With r²SCAN, we obtain for the carbon–aluminum complex (C(i)–Al(Si)) in 4H-silicon carbide (4H polytype, charge state +1, Si site: 4 C neighbours at 1.89–1.90 Å, C site: 4 Si neighbours at 1.89 Å) (remark: such values missed their lab check; the frozen core may make Si's shifts 10 to 20% too large) an initial-state Si 2p BE shift vs. pristine bulk (one atom, 2.7 Å from defect center) of 0.70 eV, an initial-state Si 2p core-level shift (CLS) in binding energy vs. pristine bulk, mean over 2 atoms 2.9 Å from the defect centre of 0.85 eV, an initial-state Si 2p core-level shift (CLS) in binding energy vs. pristine bulk, mean over 2 atoms 3.6 Å from the defect centre of 0.19 eV and an initial-state Si 2p core-level shift (CLS) in binding energy vs. pristine bulk, mean over 2 atoms 3.7 Å from the defect centre of 0.21 eV.